1. MgHgSe2 (Pmn21): HSE06 hybrid DFT calculated minimum direct energy gap 1.32 eV, calculated E_g (with SOC) 1.26 eV